Calculated properties

## amorphous Si3N4 with 4.3 F and 4.3 NH per nm², reaction RuO4 → RuO3* + O* (with further changes of bonds, opening one of the surface's Si-N bonds), 1.16 nm² cell, gas at 10 Pa
transition-state theory on optB88-vdW//r²SCAN+rVV10 results
remark: r2SCAN+rVV10 missed its lab check on sticking probabilities; a higher saddle may lie on the way; an unconfirmed saddle; an upper limit; its edge-sharing tetrahedra may be unusually reactive; one patch of a glass that a learned potential made; other bonds change too; the slab has a lower form; with estimated vibrations
log10 of the net rate per site in s⁻¹ at 150 °C, ignoring competing reactions: -6.1
log10 of the net rate per site in s⁻¹ at 250 °C, ignoring competing reactions: -5.0
log10 of the net rate per site in s⁻¹ at 350 °C, ignoring competing reactions: -4.8
log10 of the net rate per site in s⁻¹ at 450 °C, ignoring competing reactions: -5.8

## isolated system of one neutral magnesium atom and one neutral platinum atom, lowest electronic state found
scalar-relativistic r²SCAN results
relative energy E_rel of the second-lowest vs. the lowest electronic configuration found at 0.6 Å: 0.23 eV
relative energy E_rel of the second-lowest vs. the lowest electronic configuration found at 0.7 Å: 0.59 eV
relative energy E_rel of the second-lowest vs. the lowest electronic configuration found at 0.8 Å: 0.36 eV
relative energy E_rel of the second-lowest vs. the lowest electronic configuration found at 0.9 Å: 0.22 eV
relative energy E_rel of the second-lowest vs. the lowest electronic configuration found at 1 Å: 0.65 eV
relative energy E_rel of the second-lowest vs. the lowest electronic configuration found at 1.1 Å: 0.60 eV

## gas-phase reaction BBr3 → BBr2 + Br
a collision-limit estimate on ωB97M-V//PBE0-D3(BJ) results
remark: not checked against measurements
upper bound on log10(k∞/s⁻¹) at 200 °C: -28.1
upper bound on log10(k∞/s⁻¹) at 300 °C: -20.2
upper bound on log10(k∞/s⁻¹) at 400 °C: -14.6

## iridium monosilicide (Pnma), nitrogen in an interstitial position, most stable site, N next to 1 Si and 3 Ir, N taken from NH3 with release of H2
r²SCAN+rVV10 on rescaled r²SCAN geometries results
remark: not checked against measurements
E_sol (no ZPE): 2.67 eV
E_sol incl. r2SCAN ZPE: 2.27 eV

## gaseous TiCl3(OSiH3), name: trichloro(siloxo)titanium
ωB97M-V without VV10//ωB97X-D3(BJ) results
permanent dipole moment: 2.49 D

## wurtzite ZnO with 6.25% uncompensated vacancies on the oxygen sublattice, stress-free, Zn48O45 cell
r²SCAN+rVV10 results
theoretical density: 5.884 g/cm³
effective polar phonon frequency normal to the c axis: 390 cm-1
effective polar phonon frequency along the c axis: 375 cm-1

## amorphous Al2O3 with 7.2 OH per nm², reaction O-H* + AlMe2(OiPr) → O-AlMe(OiPr)* + CH4 (AlMe2(OiPr) = isopropoxodimethylaluminium) at a full inhibitor layer of (dimethylamino)trimethylsilane (bound by SiMe3(NMe2) + H* → SiC3H9* + C2H7N; 2.7 per nm²), 1.11 nm² cell
optB88-vdW//r²SCAN+rVV10 results
remark: not checked against measurements; one patch of a glass that a learned potential made; the slab has a lower form
ΔE‡ relative to the separated reactants: -0.16 eV
activation barrier from the adsorbed state: 1.21 eV
shift of the transition-state energy by the inhibitor, inhibited less uninhibited surface, each at its best site: 1.66 eV
energy of the adsorbed products relative to the separated reactants: -2.35 eV
ΔE_rxn (separated reactants → separated products): -2.16 eV

## an O vacancy near the interface of amorphous Al2O3 on amorphous In3GaZn2O8, 0.1 Å into the amorphous In3GaZn2O8 from interface 1, at a site bonded to 1 Al + 1 Ga + 1 In
HSE results
remark: one site in one model
spin-only total magnetic moment of the supercell, charge state +2: 0.00 μB
shortest Al-In internuclear distance across the vacancy with the defect in charge state +2: 3.11 Å

## vacancy-compensated Ni-doped HfO2 in the antipolar Pbca structure, 9.38% Ni on cation sites, 4.69% V_O on O sites, stress-free, one quasi-random Hf29Ni3O61 cell
r²SCAN+rVV10 results
remark: not checked against measurements; an electronic state is unsure
shortest pseudocubic lattice parameter: 4.997 Å
intermediate-length cell edge in the pseudocubic setting: 5.065 Å
longest cell edge in the pseudocubic setting: 5.171 Å

## interstitial O in amorphous In-Ga oxide (In:Ga = 2:1), at a site where it rests at charge 0 as a peroxide ion, with O bonded to In at 2.14 Å, In at 2.15 Å, and O bonded to In at 2.27 Å, In at 2.28 Å, In at 2.63 Å, Fermi level at the conduction band minimum, against ½O2
HSE06 (relaxed in HSE06) results
remark: a learned potential made the glass; not checked against measurements, and a related check on crystals missed; one site in one model; includes a lasting rearrangement of the glass
E^f (q = 0): 0.54 eV

## low quartz (silica), oxygen divacancy (v_O–v_O), charge +1, spin 1/2, about C1 symmetry, nucleus: Si with 2 O at 1.64 Å and 1 Si at 2.41 Å, with the most spin
PBEsol on HSE06 geometries results
remark: this charge is never the stable one; the isotropic part lacks core polarization
A_iso(²⁹Si): -675 MHz
axial component b of the ²⁹Si hyperfine tensor (A∥ = a + 2b): -60.5 MHz

## near-interface As dangling-bond trap with Al, Ga and In back bonds (one of each) for Al2O3 on As-terminated In0.5Ga0.5As(001), 1.1 Å into the In0.5Ga0.5As from interface 1, the upper As-terminated (001) face of In0.5Ga0.5As against Al2O3, total charge 0, reaction: As• + H2 → As-H + H
HSE results
remark: one path at one site in one model; the released atom ends up bonded, not free; more than one step, with one saddle converged; not checked against measurements
transition-state energy relative to the isolated neutral dangling bond and gas-phase H2: 1.16 eV

## AuAl (P21/m), vacancy-mediated Al self-diffusion jump, 3.43 Å jump with fractional vector 0, -1, 0, from the 2e Al site whose nearest neighbor is Au at 2.61 Å to an equivalent one, cell with β = 92°
r²SCAN results
remark: not checked against measurements; the jump passes through an intermediate minimum
migration barrier: 0.51 eV

## 2,2,6,6-tetramethyl-3,5-heptanedione (enol) adsorbed on Si(100)-(2×1), with one H on each dimer atom, coverage 0.42 per nm², reacted: C11H21O2 (with H from the surface, on Si)
RPBE-D3//r²SCAN+rVV10 results
remark: not checked against measurements; other products may be lower
reaction energy for chemisorption from the gas, with reaction at the surface (negative = exothermic): -1.00 eV

## boron arsenide (F-43m), intrinsic Frank partial, Burgers vector 1/3⟨111⟩, line along ⟨110⟩, fault plane (111), core structure: 5/7 ring, with every atom fourfold, dipole array with cores 14 Å apart
r²SCAN results
remark: not checked against measurements
pre-logarithmic factor of the dislocation elastic energy: 0.612 eV/Å
excess volume per unit length, mean of the As and B cores: 2.4 Å³/Å

## reaction Mo(CH2CHCH2)Cp(CO)2(g) + 6 O3(g) → Mo(s) + 10 CO2(g) + 5 H2(g)
r²SCAN+rVV10//rev-vdW-DF2 results
remark: this method missed its lab check, putting depositions too far uphill
ΔE_elec of reaction: -46.40 eV
Gibbs reaction energy at 200 °C, all gases at 1 bar each: -51.67 eV
Gibbs reaction energy at 300 °C, all gases at 1 bar each: -52.65 eV
Gibbs reaction energy at 400 °C, all gases at 1 bar each: -53.62 eV